DFT results

When a substitutional Mn impurity at the Mg site in Ca₃Mg₂Ag (space group #123) (1 out of 8) is calculated with HSE06, the density of states within about 0.4 eV of the Fermi energy is 0.634 states/eV per atom, the spin polarization around the Fermi energy is -1.45 %, the net spin magnetization integrated over the cell is 4.767 μB and the largest local magnetic moment (spin contribution) is 4.948 μB.
When neutral interstitial La in La₂Ru₃CoGa₄ (space group #115) (30-atom simulation cell) is calculated with HSE06, the density of states within about 0.4 eV of the Fermi energy is 0.385 states/eV per atom, the spin polarization around the Fermi energy is -1.09 %, the net spin magnetization integrated over the cell is 4.881 μB and the largest local magnetic moment (spin contribution) is 1.922 μB.
When Cs₆Na₃Ir₃O₂Cl₁₆ (space group #1) (closely spaced impurity pair) is calculated with LDA (remark: doubtful: it includes the strain energy of another functional's geometry), the pair association energy (negative favors association) is -0.487 eV.
We ran rev-vdW-DF2 on a (101) film of Mg5Zr4 (about 8 Å thick ({103} on the underlying tetragonal axes)) and found that its density of states within about 0.2 eV of the Fermi energy is 1.069 states/eV per atom.